First-principles data

We ran r²SCAN+rVV10 on CuBe2GaTe4 [I-4] and found that its V/N is 24.6 Å³/atom.
We ran r2SCAN on the (110) surface of AlReO$_4$ (aluminum rhenium oxide) [I$\bar{4}$m2] and found that its surface formation energy is 1.00 J m-2.
We ran r²SCAN+rVV10 on HgZn$_2$Be$_7$Te$_{10}$ (mercury zinc beryllium telluride) [C2] and found that its net magnetic moment μ is 0.00 μB per atom.
When MgZn2As2 [I41/acd] (temperature: 300) is calculated with Boltzmann equation in PET-MAD, on a structure that the potential relaxed and DFT didn't, the mean relative phonon linewidth at 300 K (BTE, machine-learning potential) is 8.67 %.